* strontium yttrium oxide Sr₃YO₄ (#217): r²SCAN+rVV10 total magnetic moment per atom 0.0 μB/atom